DFT results

| formula | space group | system | theory | result |
|---|---|---|---|---|
| (100) tetragonal Ir2NbTiY surface | I-4m2 | thickness t = 6.5 Å | HSE06 | calculated Eg 0.00 eV |
| orthorhombic Cu2LaSb2 | Cmme | - | r2SCAN+SOC | mean density of states in a window of roughly ±0.4 eV centred on EF 0.270 states/eV per atom |